Simulation summary

formula  space group  theory  mean distance from Br to its 2 nearest neighbours [Å]
CsZnSbBr$_5$Cl  P1  r2SCAN  2.728
CsLiTeBrCl5  P1  r2SCAN  2.816